Simulation summary

atomic O adsorbed on Ru(10-11) by optB88-vdW//rev-vdW-DF2 (remark: the same calculation in rev-vdW-DF2 missed its lab check) => formation energy with H2O(g) and H2(g) as reference states -0.75 eV